Compound, Symmetry, System, Theory, Mean atomic volume [A^3/atom]
TaRuPb2O6, "P4/mmm, No. 123", +1% (110) biaxial strain, PBEsol, 13